Computed values

compound  space group  functional  calculated band gap [eV]
SnGe3  I-42d  LAK  0.0